Simulation summary

At the r2SCAN+rVV10 on r2SCAN geometries level, an extra Al atom in amorphous MgAl2O4 (charge 0, mean over cells) (remark: not checked against measurements; a learned potential made the glass; a lower path may be missing) shows a migration barrier over 10 Å from the lowest-energy site of 2.07 eV.
According to hybrid DFT (HSE06), the N_O–Sn_Hf pair in monoclinic HfO2 [P2_1/c] (in its lowest form at each charge) (remark: the supercell may bias an open shell's anisotropy; not checked against measurements) has a lowest diagonal component of the elastic dipole tensor in its principal axes, for charge state +2 and a Fermi level at the valence band edge (positive if it swells the crystal) of -1.1 eV, a middle of the three eigenvalues of the elastic dipole P, charge state q = +2, Fermi level pinned at the VBM, P > 0 for expansion of 4.3 eV and a maximum principal elastic dipole, charge +2, EF − E_VBM = 0 (positive for expansion) of 10.4 eV.
At the r2SCAN molecular dynamics level, the recoil ejection of GaCl from the surface of GaN(0001) with 0.75 ML Cl (three per four top-layer Ga atoms) (kick along the outward normal to the group GaCl as a whole with ligands that it shared with its neighbours, which has 3 Ga-N, 1 Ga-Cl and 1 Cl-Ga bonds to the surface and whose Ga lies 2.12 Å below the highest atom, 1.05 nm² cell at 0 K, one trajectory after a recoil of 8.724 eV, the departing fragment being the kicked atoms with any ligands that hung on them, less any that have broken away) (remark: may be off, as the trajectory didn't conserve energy well) shows a height of the departing fragment above its starting position at 201.44 fs of 3.51 Å, a height of the departing fragment above its starting position at 274.42 fs of 4.01 Å, a height of the departing fragment above its starting position at 395.12 fs of 4.50 Å and a height of the departing fragment above its starting position at 456.87 fs of 5.01 Å.
According to r2SCAN on HSE06 geometries, the B_Si–Sc_Si pair in 4H-SiC [P6_3mc] (4H polytype, charge -1, spin 1/2, on the hexagonal site of Si and the quasi-cubic site of Si, about Cs symmetry, nucleus: C with 4 Si at 1.87 to 1.90 Å, 2.81 Å from the atom with the most spin, mean of 2 alike) has a Voronoi atomic spin population ρ of 0.050 electrons.
At the r2SCAN on HSE06 geometries level, the Ca_Al–Cu_i pair in alpha-Al2O3 (charge +2, spin 1, about C1 symmetry, nucleus: O with 4 Al at 1.90 to 2.13 Å and 1 Cu at 1.92 Å, 1.92 Å from the atom with the most spin) (remark: the sign means little, as η is near 1) shows a ¹⁷O nuclear quadrupole coupling e²Qq/h of -3.38 MHz.
According to PBEsol on r2SCAN+rVV10 geometries, (001)-oriented polar orthorhombic Hf0.5Zr0.5O2 (space group Pca2_1) between short-circuited (110)-oriented tungsten electrodes (8 cation planes thick, ordered alloy, bcc W strained to fit the film, abrupt single-domain model, polarization counted from cubic fluorite, with Pt in place of the metal of the electrode's first plane at its top interface, polarized away from the top interface) (remark: not checked against measurements; an electrode reconstructed) has an out-of-plane E-field in the film (negative if depolarizing) of -1.1 MV/cm.
At the r2SCAN+rVV10 level, isolated Hf(ads) at step B (triangular microfacet) of Rh(111) (remark: this method missed its lab check on barriers; the slab's magnetism may be an artefact) shows an upper-terrace diffusion barrier (hopping) of 0.331 eV, a step-edge diffusion barrier (hopping along the step's foot) of 0.406 eV, a step-descent barrier by hopping, from the upper step edge of 1.124 eV, an ES barrier for descent by hopping, E_saddle(step) − E_saddle(terrace) of 0.963 eV, a step-edge exchange barrier for downward transport, referenced to the adatom at the upper edge of 0.244 eV and an ES barrier for descent by exchange, E_saddle(step) − E_saddle(terrace) of 0.084 eV.
According to RPBE on rescaled r2SCAN geometries, a free-standing (100) nanofilm (thickness 0.5 nm) of AuAl2 [Fm-3m] (3 atomic layers, both faces Al-terminated, 300 K, current along [001]) (remark: not checked against measurements) has a ballistic conductance per unit width at E − EF = -0.2 eV of 5.40 G₀/nm, a ballistic conductance per unit width at E − EF = -0.1 eV of 5.97 G₀/nm, a ballistic conductance per unit width at E − EF = +0.1 eV of 6.90 G₀/nm and a ballistic conductance per unit width at E − EF = +0.2 eV of 6.86 G₀/nm.
According to DFT (PBEsol), polar orthorhombic (Pca21) Hf0.5Zr0.5O2 with Ca on 3.12% of the cation sites and W on 3.12% of the cation sites (stress-free, one quasi-random Hf15Zr15CaWO64 cell, single domain, axis 1 the long one and 3 along the polarization as counted from fluorite) (remark: not checked against measurements) has an elastic stiffness coefficient c11 (Voigt notation) of 348 GPa, an elastic stiffness coefficient c22 (Voigt notation) of 373 GPa, an elastic stiffness coefficient c33 (Voigt notation) of 360 GPa, an elastic stiffness coefficient c23 (Voigt notation) of 124 GPa, an elastic stiffness coefficient c13 (Voigt notation) of 105 GPa and an elastic stiffness coefficient c12 (Voigt notation) of 137 GPa.
At the r2SCAN on r2SCAN+rVV10 geometries level, a Ti atom (bonded to 4 N, and to Ge of the surface) of intact adsorbed Ti(NMe2)4 on bare Ge(100), with buckled dimers (p(2×2)) (coverage 0.78 per nm²) shows an atoms-in-molecules (AIM) charge on Ti in the ground state of 1.95 e.
According to r2SCAN molecular dynamics, one impact of a neutral 50 eV Ar atom on H-passivated Si(111) (one H per top Si) after 5.2 per nm² of H-to-F exchange (incident along the normal, aimed at a point 0.1 Å from the highest Si atom, on a line that passes 0.10 Å from H 1.5 Å above the top and 0.10 Å from Si at the top, slab at 0 K) (remark: not checked against measurements; one trajectory, not a mean) has a number of original slab bonds still broken between the remaining atoms after relaxation of 5 and a count of newly formed bonds among the remaining slab atoms after relaxation of 9.
According to LC-ωPBE-D3(BJ)/SMD//B3LYP-D4, germanium–germanium bond cleavage of Ge(OH)3–GeH3 by HF with H3O⁺ in water, modelling germanium (3 further explicit waters, etchant at 1 mol/L, its parts already together, associative path) (remark: this method missed its lab check; in ωB97M-V/SMD it lies below a neighboring minimum, so is no barrier from that side) has a Gibbs free energy change at 25 °C from the isolated reactants to the third transition state (transfer of hydrogen) of 181.1 kJ mol⁻¹.
At the B3LYP-D4/C-PCM level, the second transition state of Hf-O bond breaking during aqueous etching of HfO2 with HF (modeled by the Hf(OH)3-OHf(OH)3 cluster) (no further explicit waters, etchant at 1 mol/L, a path on which the metal first binds the new group; at this point: H transfer) shows an interatomic distance r(Hf-O) for the bond to the departing group of 2.169 Å and an imaginary frequency magnitude of 1269 cm^-1.
According to r2SCAN on HSE06 geometries, the C_O–Sn_Ga pair in beta-Ga2O3 [C2/m] (charge 0, spin 1/2, on the Ga site with 6 O at a mean 2.00 Å and the O site with 3 Ga at a mean 1.87 Å, about Cs symmetry, nucleus: O with 4 Ga at 1.89 to 2.09 Å, 2.98 Å from the atom with the most spin, mean of 2 alike) (remark: this charge is never the stable one) has a ¹⁷O nuclear quadrupole coupling e²Qq/h of -1.57 MHz and a Voronoi atomic spin population ρ of 0.007 electrons.
According to r2SCAN+rVV10, the band of the bend of CH bonded to two C and Ru (mixed with the bend of CH bonded to two C; the 2nd highest in wavenumber of 6 such; one mode per cell) at the reacting site before the step C5H5* + H* → CpH (earlier: CpH dissociates at a bond to H) on bare ruthenium (0001) substrate (1.0 nm² cell) (remark: not checked against measurements) has an IIR per cell (E ⊥ surface) of 0.0 km/mol.
According to DD-PBE0 on HSE06 geometries, the C_O–W_Hf pair in HfZrO4 [Pc] (polar orthorhombic phase, Hf and Zr in alternate (001) planes, charge +1, spin 1/2, on the O site with 2 Hf and 1 Zr at a mean 2.11 Å, about C1 symmetry, nucleus: Hf with 6 O at 2.03 to 2.23 Å and 1 C at 2.36 Å, 2.36 Å from the atom with the most spin) (remark: this charge is never the stable one) has a Voronoi atomic spin population ρ of -0.004 electrons.